Computed values

According to HISS, an As vacancy near the interface of Al2O3 on As-terminated GaAs(001) (0.7 Å into the GaAs from interface 1, the upper As-terminated (001) face of GaAs against Al2O3, at a site bonded to 2 Al + 2 Ga) (remark: one site in one model; includes a wider rearrangement of the stack; the defect moves or rebonds away from this site; the same calculation in HSE06 missed its lab check) has a transition level above valence band of GaAs (0/-1) of 0.53 eV.
According to HSE06, V_Ga near the HfO2/(110)-oriented GaAs interface (5.0 Å into the GaAs from interface 2, the lower (110) face of GaAs against HfO2, at a site bonded to 4 As) (remark: one site in one model; this method missed its lab check) has a transition level above valence band of GaAs (-2/-3) of 0.70 eV, a transition level below conduction band of GaAs (-2/-3) of 0.55 eV, a transition level above valence band of amorphous HfO2 (-2/-3) of 3.87 eV and a transition level below conduction band of amorphous HfO2 (-2/-3) of 1.69 eV.